Computed values

Al2 Ba2 La1 P4 (C2/m) was studied in r2SCAN+rVV10, where its 400–700 nm absorption cross section per volume of a sphere in water in the small-particle limit equals 6.8 μm²/μm³ and its 700–1350 nm absorption cross section per volume of a sphere in water in the small-particle limit equals 7.9 μm²/μm³.

Within r²SCAN, Ag3ZnAl4 (Immm) is found to have a 400–700 nm absorption cross section per volume of a sphere in water in the small-particle limit of 8.8 μm²/μm³ and a 700–1350 nm absorption cross section per volume of a sphere in water in the small-particle limit of 3.3 μm²/μm³.

TiSnS2 (P3m1) was studied in r2SCAN+rVV10, where its 400–700 nm absorption cross section per volume of a sphere in water in the small-particle limit equals 22 μm²/μm³ and its 700–1350 nm absorption cross section per volume of a sphere in water in the small-particle limit equals 6.9 μm²/μm³.

Within r2SCAN+rVV10, Ga1 La1 Sb2 (C222_1) is found to have a 400–700 nm absorption cross section per volume of a sphere in water in the small-particle limit of 12 μm²/μm³ and a 700–1350 nm absorption cross section per volume of a sphere in water in the small-particle limit of 5.1 μm²/μm³.

Co1 Hf1 Rh1 Ti1 (F-43m) was studied in r²SCAN, where its 400–700 nm absorption cross section per volume of a sphere in water in the small-particle limit equals 13 μm²/μm³ and its 700–1350 nm absorption cross section per volume of a sphere in water in the small-particle limit equals 6.7 μm²/μm³.

Ag4 Zn5 Zr1 (P4/mmm) was studied in r²SCAN, where its 400–700 nm absorption cross section per volume of a sphere in water in the small-particle limit equals 22 μm²/μm³ and its 700–1350 nm absorption cross section per volume of a sphere in water in the small-particle limit equals 2.1 μm²/μm³.

NiSb2 (Pnnm) was studied in r²SCAN, where its 400–700 nm absorption cross section per volume of a sphere in water in the small-particle limit equals 9.7 μm²/μm³ and its 700–1350 nm absorption cross section per volume of a sphere in water in the small-particle limit equals 3.8 μm²/μm³.

Au1 Ni2 Y3 (P4/mmm) was studied in r²SCAN, where its 400–700 nm absorption cross section per volume of a sphere in water in the small-particle limit equals 26 μm²/μm³ and its 700–1350 nm absorption cross section per volume of a sphere in water in the small-particle limit equals 8.4 μm²/μm³.

Au1 Sc2 (Pnma) was studied in r²SCAN, where its 400–700 nm absorption cross section per volume of a sphere in water in the small-particle limit equals 17 μm²/μm³ and its 700–1350 nm absorption cross section per volume of a sphere in water in the small-particle limit equals 5.3 μm²/μm³.

F9 K3 Li1 Zn2 (P-3m1) was studied in r²SCAN, where its 400–700 nm absorption cross section per volume of a sphere in water in the small-particle limit equals 2.1 μm²/μm³ and its 700–1350 nm absorption cross section per volume of a sphere in water in the small-particle limit equals 17 μm²/μm³.

Within r²SCAN, Ag1 Y6 Zn5 (Cmmm) is found to have a 400–700 nm absorption cross section per volume of a sphere in water in the small-particle limit of 18 μm²/μm³ and a 700–1350 nm absorption cross section per volume of a sphere in water in the small-particle limit of 7.5 μm²/μm³.

NbRu2Zn (Fm-3m) was studied in r²SCAN, where its 400–700 nm absorption cross section per volume of a sphere in water in the small-particle limit equals 5.6 μm²/μm³ and its 700–1350 nm absorption cross section per volume of a sphere in water in the small-particle limit equals 5.1 μm²/μm³.